Calculations on the band of the bend of OH bonded to Ga and Si (one mode per cell) at the reacting site before the step Ga-O-H* + HfCl4 → Ga-O-HfCl3* + HCl (earlier: GaMe3 binds at O-H and loses Me as CH4, then H2O replaces the grafted group's Me with OH, releasing CH4 (twice)) on SiO2(101) (α-cristobalite, 4.9 single silanols/nm²) (1.6 nm² cell) with DFT-PBEsol (remark: not checked against measurements; another conformer than in r2SCAN+rVV10) yield an out-of-plane IR intensity per cell of 78 km/mol.